Calculated properties

[transition-state theory on rev-vdW-DF2//r2SCAN+rVV10] clean Ru(0001), reaction Ru(tmm)(CO)3 → Ru(tmm)(CO)2* + CO* (Ru(tmm)(CO)3 = tricarbonyl(trimethylenemethane)ruthenium) at a full inhibitor layer of isopropanol (bound by iPrOH → C3H7O* + ½ H2; 3.8 per nm²), less one molecule per cell,, 1.57 nm² cell, gas at 10 Pa (remark: not checked against measurements; an unconfirmed saddle; the inhibitors move aside, over an unknown barrier; the product can fall back, so it assumes a further step that takes 1 s; with estimated vibrations): log10 of the net rate per site in s⁻¹, ignoring competing reactions (150 °C) = 0.5, log10 of the net rate per site in s⁻¹, ignoring competing reactions (250 °C) = 0.4, log10 of the net rate per site in s⁻¹, ignoring competing reactions (350 °C) = 0.4
[rev-vdW-DF2] reaction Mo(CH2CHCH2)Cp(CO)2(g) + 8 HCOOH(g) → Mo(s) + 18 CO(g) + 13 H2(g) (remark: this method missed its lab check, putting depositions too far uphill): electronic reaction energy = 21.29 eV, reaction free energy with each gas at 1 bar (200 °C) = 3.18 eV, reaction free energy with each gas at 1 bar (300 °C) = 0.13 eV, reaction free energy with each gas at 1 bar (400 °C) = -2.93 eV
[rev-vdW-DF2] the reaction NHN* → N2* + H* on N-terminated ε-TaN(10-11) (remark: not checked against measurements): reaction energy (each species adsorbed separately) = -0.34 eV
[LDA] polar orthorhombic HfO2 (space group Pca2_1) with 3.12% of the cations replaced by Gd and 1.56% of the anions replaced by F, stress-free, one quasi-random Hf31GdO63F cell, uniform polarization reversal with oxygen crossing the cation planes, through Pbcm (remark: the same calculation in r2SCAN+rVV10 missed its lab check; real films switch at far lower fields): intrinsic coercive field from the path's steepest slope (forward) = 18.0 MV/cm, intrinsic coercive field from the path's steepest slope (backward) = 18.0 MV/cm
[PBEsol] polar orthorhombic (Pca21) HfO2 with Be on 3.12% of the cation sites and compensating vacancies on 1.56% of the O sites, stress-free, one quasi-random Hf31BeO63 cell (remark: not checked against measurements): lattice constant a = 5.229 Å, lattice constant b = 5.033 Å, lattice constant c = 5.032 Å
[HSE06] cubic diamond (carbon), substitutional Sn impurity (Sn_C), with the pure elements as reservoirs (remark: not converged with the cell's size; not checked against measurements): formation energy with Fermi level at valence band top (charge +1) = 13.72 eV
[HSE06-D3(BJ)//r2SCAN+rVV10] otherwise H-covered Si(001)-2×1 with rebonded SB steps, reaction SiH4(g) → SiH3* + H* (dissociative adsorption) at two neighbouring rebonded atoms at a step's foot (bare Si and bare Si), 4.73 nm² cell (remark: r2SCAN+rVV10 missed its lab check on barriers): activation barrier (from the adsorbed state) = 0.08 eV, transition-state energy (relative to the separated reactants) = -0.23 eV, reverse barrier = 2.39 eV, overall barrier (largest rise from any state to a later one) = 0.08 eV
[HSE06 on r2SCAN geometries] amorphous indium gallium zinc oxide with an atomic ratio of In:Ga:Zn = 1:1:4, H atom (neighbours In at 1.77 Å (which has 5 O); nearest O at 2.45 and 2.72 Å) at interstitial H (charge -1; as H on metal; nearest metals In at 1.8 Å, Ga at 2.4 Å, Zn at 2.6 Å, Zn at 2.7 Å and Ga at 3.3 Å) (remark: such values missed their lab check, which had only other elements; a learned potential made the glass; usually not the lowest form at this charge): quadrupole coupling C_Q of ²H = 0.051 MHz, field-gradient asymmetry η = 0.13
[ωB97X-D3(BJ)] gaseous SeHPh⁺, doublet, cation of: hydrido(phenyl)selenium: zero-point energy = 2.712 eV
[harmonic transition-state theory on optB88-vdW//rev-vdW-DF2] the reaction (Cp)* + O* → cyclo[CCHCHCHCH]* + OH* on Ir(211) (remark: the same calculation in rev-vdW-DF2 missed its lab check on barriers): log10 of the forward rate constant in s⁻¹ (200 °C, per site at unit coverages) = -4.6, log10 of the forward rate constant in s⁻¹ (300 °C, per site at unit coverages) = -1.4, log10 of the forward rate constant in s⁻¹ (400 °C, per site at unit coverages) = 0.8, log10 of the backward rate constant in s⁻¹ (300 °C, per site at unit coverages) = 2.4
[r²SCAN] fluorite-type cobalt disilicide [Fm-3m], Re-for-Co substitution (Re_Co) (remark: not checked against measurements): relaxation volume = 9.5 Å³, slope of the formation energy with tensile biaxial strain in the (001) plane (minimum over orientations) = -205 meV/%, slope of the formation energy with tensile biaxial strain in the (001) plane (maximum over orientations) = -37 meV/%, slope of the formation energy with tensile strain under uniaxial stress along [100] (minimum over orientations) = -64 meV/%, slope of the formation energy with tensile strain under uniaxial stress along [100] (maximum over orientations) = 41 meV/%
[r2SCAN+rVV10] Mn4 cluster adsorbed on the clean (-111) surface of monoclinic HfO2, lowest form found, unreacted with the surface (remark: this method missed its lab check; rests on an intact structure that is metastable against reacting with the surface): binding energy per atom against isolated adatoms (positive if bound) = 0.57 eV, energy to detach one atom as an isolated adatom = 1.03 eV
[r²SCAN] amorphous indium gallium zinc oxide with an atomic ratio of In:Ga:Zn = 3:2:1, In atom (bonded to 5 O; to 4 O without the defect; 3.53 Å from the defect) at interstitial H (charge -1; as H on metal; nearest metals Ga at 1.6 Å, In at 2.5 Å, In at 2.7 Å, Ga at 3.2 Å and Ga at 3.3 Å) (remark: such values missed their lab check, which had only other elements; a learned potential made the glass; usually not the lowest form at this charge; includes a lasting rearrangement of the glass): quadrupole coupling C_Q of ¹¹⁵In = 414 MHz, field-gradient asymmetry η = 0.85
[DLPNO-CCSD(T)/CBS//B3LYP-D4 plus ωB97M-V/SMD solvation] the aqueous reaction H2O2 + GeHF2(SiH3) → H2O + GeHF2(OSiH3), undissociated molecules at 1 mol/L in pure water, no explicit solvent (remark: checked against only a few measurements): Gibbs energy of reaction at 25 °C = -451.6 kJ/mol
[BEEF-vdW on rev-vdW-DF2 geometries] pristine Cu2O(111), ordered monolayer of the phosphonic acid C2H7O3P (R-PO(OH)2 → RPO3H* + H*, R = ethyl, H* on a surface anion), 4.84 molecules per nm², 3 per cell (remark: not checked against measurements; a non-stoichiometric surface may be more stable; not every molecule is bonded to the surface; protons moved, so the layer isn't quite the equation's product; includes a rearrangement of the surface): reaction energy per molecule (from the uncoated surface and the gas, negative if favourable) = -1.59 eV
[r²SCAN] titanium mononitride [Fm-3m], silver at the nitrogen position, Δμ_i ≤ 0 and vacancy E_f ≥ 0 as the only bounds on the rich limits, no limits from other compounds (remark: not checked against measurements): solution energy (Ti-rich, Ag from bulk Ag) = 6.07 eV, solution energy (N-rich, Ag from bulk Ag) = 8.29 eV
[HSE06-D3//r2SCAN+rVV10] ZnEt2 adsorbed on hydroxylated wurtzite ZnO(10-10), with 3.0 terminal OH, 3.0 bridging OH and 3.0 H2O per nm², coverage 0.75 per nm², intact (remark: not checked against measurements): adsorption energy (negative if bound) = -0.77 eV
[ωB97M-V//PBE0-D3(BJ)] gas-phase reaction CoCp(vtms)(CO) → CoCp(vtms) + CO, vtms: vinyltrimethylsilane (remark: this method missed its lab check; the functionals disagree widely): bond dissociation enthalpy at 298 K = 74.5 kJ/mol, Gibbs energy of reaction at 298 K and 1 bar = 21 kJ/mol, Gibbs energy of reaction at 500 K and 1 bar = -15 kJ/mol, Gibbs energy of reaction at 700 K and 1 bar = -52 kJ/mol
[RPBE//rev-vdW-DF2] reaction Al(CH3CH(CH3)O)(C2H5)* → Al(CH3CH(CH3)O)* + C2H5* on Al-terminated γ-TiAl(110): activation barrier from the adsorbed reactant = 0.71 eV
[r2SCAN-D4//ωB97X-D3(BJ)] the reactant complex of the gas-phase oxidative addition Ru(chd)(CO)2 + HCl → RuH(chd)Cl(CO)2, singlet; chd: 1,3-cyclohexadiene (remark: not checked against measurements): enthalpy at 298 K relative to the separated reactants = -39.2 kJ/mol
[RPBE//r2SCAN+rVV10] amorphous Al2O3 with 7.2 F per nm², reaction Al* + 3 F* + 2 Sn(acac)2(g) → Al vacancy + AlF(acac)2(g) + 2 SnF(acac)(g) at a top Al atom (originally bonded to 2 O and 2 F), 1.11 nm² cell (remark: r2SCAN+rVV10 missed its lab check on which materials etch; one patch of a glass that a learned potential made; the surface is metastable, as it has a lower form): overall reaction energy per atom removed = 0.10 eV
[r2SCAN-D4//ωB97X-D3(BJ)] the gas-phase dissociative ionization e⁻ + Ru(cod)(CO)2 → Ru(CO)2 + cod⁺ + 2 e⁻, cod: 1,5-cyclooctadiene (remark: not checked against measurements): thermochemical threshold energy at 0 K = 11.14 eV
[r2SCAN+rVV10//rev-vdW-DF2] the reaction 2 Ru(Me-amd)2(CO)2(g) + 3 SiH2I2(g) → Ru2Si3(s) + 4 CH3NCCH2(g) + 4 HCN(g) + 4 CO(g) + 9 H2(g) + 3 I2(g), Me-amd: N,N'-dimethylacetamidinate (remark: this method missed its lab check, putting depositions too far uphill): electronic reaction energy = 20.38 eV, reaction free energy with each gas at 1 bar (200 °C) = 5.64 eV, reaction free energy with each gas at 1 bar (300 °C) = 3.05 eV, reaction free energy with each gas at 1 bar (400 °C) = 0.46 eV
[r²SCAN] interstitial B at the coincidence interface of B20 CoSi(001) with Ti-terminated TiN(111), most stable site, one solute atom per 1.15 nm², matched at 6:15 surface cells, rotated by 0°, TiN strained by 1.5% and -2.4% (remark: an idealized interface, with no sites tried inside the TiN; the host has moments that may be an artifact; the interface was relaxed in a higher electronic state): shortest B-Si distance from the solute = 2.00 Å, shortest B-Co distance from the solute = 2.09 Å, shortest B-Ti distance from the solute = 2.21 Å, Bader charge of the B solute = -1.64 e, Hirshfeld magnetic moment of the B solute = 0.00 μB, Voronoi volume of the B solute = 9.0 Å³
[ωB97M(2)//PBE0-D3(BJ)] gas-phase reaction InCl2(NCO) → InCl2 + NCO (remark: not checked against measurements): bond dissociation enthalpy at 298 K = 348.3 kJ/mol
[PBE0-D3(BJ)//ωB97X-D3(BJ)] gas-phase dissociative electron attachment e⁻ + Ru(allyl)I(CO)3 → RuI(CO)3⁻ + allyl (remark: not checked against measurements): thermochemical threshold energy at 0 K = -0.39 eV
[PBEsol on HSE06 geometries] low quartz (silica), C-for-O substitution paired with interstitial F (C_O–F_i), charge 0, spin 1/2, about C1 symmetry, nucleus: O with 2 Si at 1.61 to 1.62 Å, 3.47 Å from the atom with the most spin: isotropic ¹⁷O hyperfine coupling a = -2.17 MHz, axial ¹⁷O hyperfine coupling b (A∥ = a + 2b) = -0.55 MHz, quadrupole coupling eQVzz/h of ¹⁷O = -5.17 MHz, net spin on the atom (in its Voronoi cell) = 0.006 electrons
[transition-state theory on ωB97M-V//r2SCAN+rVV10] hydroxylated m-ZrO2(-111) surface (4.5 bridging OH/nm²), reaction O-H* + Ru(EtCp)2 → O-Ru(EtCp)* + EtCpH (Ru(EtCp)2 = bis(ethylcyclopentadienyl)ruthenium) at a full inhibitor layer of trimethoxy(propyl)silane (bound by Si(nPr)(OMe)3 + H* → SiC5H13O2* + CH4O; 2.3 per nm²), 1.33 nm² cell, gas at 10 Pa (remark: not checked against measurements; from a constrained structure, not a true saddle; with estimated vibrations): Arrhenius activation energy of the reaction from the adsorbed state (250 °C) = 4.60 eV, log10 of the rate constant of the reaction from the adsorbed state in s⁻¹ (250 °C) = -31.9, log10 of the reaction probability per collision (250 °C) = -43.7
[r²SCAN] amorphous InGaZnO4 generated with a cooling rate of 3 K/ps, H atom (neighbours Ga at 1.65 Å (which has 3 O), Zn at 1.71 Å (3 O); nearest O at 2.62 and 2.77 Å) at an O vacancy holding one H (charge +1; as H on metal; the missing O was bonded to 1 In, 1 Ga and 2 Zn; nearest metals Ga at 1.9 Å, Zn at 2.1 Å, Zn at 2.5 Å, In at 2.6 Å and Ga at 3.5 Å) (remark: such values missed their lab check, which had only other elements; a learned potential made the glass): quadrupole coupling C_Q of ²H = 0.075 MHz, field-gradient asymmetry η = 0.30
[PBEsol] rutile polymorph of TiO2, (101) film strained 25% of the way to the lattice of IrO2, space group P21/c, the ideal rutile cell's axes, single domain at 0 K and fixed strain (remark: the same calculation in r2SCAN+rVV10 missed its lab check; a very soft mode makes the permittivity uncertain normal to the film; functionals disagree over twofold along one direction; its symmetry isn't settled; undoped rutile TiO2 comes out much too soft): mean static permittivity = 660, static permittivity normal to the film = 1040, static permittivity along a = 440, static permittivity along b = 352, static permittivity along c = 1200
[DLPNO-CCSD(T)/CBS//B3LYP-D4 plus ωB97M-V/SMD solvation with no outer waters] reaction [Sb(OH)4]⁻ + HF ⇌ [SbF(OH)3]⁻ + H2O in aqueous solution (remark: not checked against measurements, and ωB97M-V/SMD's mean absolute error on binding constants is 8.1 log units): log10 of the equilibrium constant at 25 °C = 11.1
[optB88-vdW//r2SCAN+rVV10] clean W(110), reaction HfCp(NMe2)3 → C11H22HfN3* + H* (by C-H scission; HfCp(NMe2)3 = (cyclopentadienyl)tris(dimethylamido)hafnium) at a full inhibitor layer of trichloro(propyl)silane (bound by Si(nPr)Cl3 → SiC3H7* + 3 Cl*; 1.3 per nm²), 1.48 nm² cell (remark: not checked against measurements; the inhibitors move aside, over an unknown barrier): transition-state energy (relative to the separated reactants) = -0.47 eV, activation barrier (from the adsorbed state) = 0.66 eV, shift of the transition-state energy by the inhibitor (inhibited less uninhibited surface, each at its best site) = 2.05 eV, reaction energy (from the separated reactants to the adsorbed products) = -1.41 eV